First-principles data

r2SCAN run on AlNi18O38 [P-3] finished: lowest plasma frequency of any direction = 0.50 eV, highest plasma frequency of any direction = 0.61 eV, plasma frequency along a = 0.61 eV, plasma frequency along b = 0.61 eV, plasma frequency along c = 0.50 eV, root-mean-square Fermi velocity = 0.56 10⁵ m/s
r2SCAN run on rock-salt NTh [Fm-3m] finished: lowest plasma frequency of any direction = 6.70 eV, highest plasma frequency of any direction = 6.70 eV, plasma frequency along a = 6.70 eV, plasma frequency along b = 6.70 eV, plasma frequency along c = 6.70 eV, root-mean-square Fermi velocity = 7.54 10⁵ m/s
r2SCAN run on BaK5Nb6O18 [P-3m1] finished: lowest plasma frequency of any direction = 1.93 eV, highest plasma frequency of any direction = 2.31 eV, plasma frequency along a = 2.31 eV, plasma frequency along b = 2.31 eV, plasma frequency along c = 1.93 eV, root-mean-square Fermi velocity = 3.81 10⁵ m/s
r2SCAN run on BFe3Si4 [I4/mcm] finished: lowest plasma frequency of any direction = 1.42 eV, highest plasma frequency of any direction = 2.59 eV, plasma frequency along a = 2.59 eV, plasma frequency along b = 2.59 eV, plasma frequency along c = 1.42 eV, root-mean-square Fermi velocity = 2.92 10⁵ m/s